Formula  Theory  Result
CuCl(110) [F-43m] covered by ScGe(010) [Cmcm]  r2SCAN+rVV10  shortest distance across 2.33 Å; interface dipole -0.905 eV
LaMg$_{3}$(110) [Fm-3m] covered by RuO$_{2}$(100) [P4$_{2}$/mnm]  r2SCAN+rVV10  work of separation 4.54 J/m²; shortest distance across 1.93 Å; contact potential 2.22 eV
AgTaO$_{3}$/PbGeO$_{3}$ (substrate: PbGeO$_{3}$(001))  a dielectric-dependent hybrid with spin–orbit coupling  hole barrier from the first layer into the second 0.0387 eV; calculated first layer's gap 2.99 eV; calculated second layer's gap 0.824 eV
WP$_{2}$(021) [Cmc2$_{1}$] covered by Al(111) [Fm-3m], fit 3  r2SCAN+rVV10  work of separation 1.70 J/m²; shortest distance across 2.32 Å; contact potential -1.03 eV